HfSnO4 (space group Pnc2) / MACE-MPA-0 (machine-learned potential) / volume: 12.4 Å³/atom